Calculated properties

The complex formed by fluorine substituting for oxygen and hafnium substituting for aluminum (F_{O}–Hf_{Al}) in alpha-aluminium oxide in R-3c (in its lowest form at each charge) was studied in HSE06 (remark: not checked against measurements), where its defect relaxation volume in charge state +1 at EF = E_VBM equals 13.7 Å³ and its V_rel (q = +1, EF = CBM) equals 22.0 Å³.

Within r2SCAN, the complex formed by a substitutional selenium atom and a substitutional zinc atom (Se_{Si}–Zn_{Si}) in diamond cubic elemental silicon in Fd-3m (in its lowest form at each charge) is found to have a relaxation volume in charge state 0 of 5.8 Å³, a formation energy sensitivity to equibiaxial tensile strain in the (001) plane for the defect with charge 0, ∂E_form/∂ε of -44 meV/%, a strain sensitivity of the defect formation energy under [110] uniaxial tensile stress, signed minimum over orientations (q = 0) of -24 meV/% and a highest slope of formation energy vs. tensile strain among defect orientations, uniaxial stress along [110], charge 0 of -18 meV/%.